Calculated properties

[LDA+U+SOC] wurtzite gallium phosphide, substitutional Fe on the Ga site, 1 of 18 replaced: net spin moment of the cell = 4.979 μB, largest spin moment on one atom = 3.634 μB, largest orbital moment on one atom, in size = 0.086 μB
[r2SCAN+D3(BJ)] HMgNa3O8P2 (P-1), neutral Na vacancy defect (3-fold site), periodic cell with 45 atoms: net spin moment of the cell = 1 μB, largest spin moment on one atom = 0.097 μB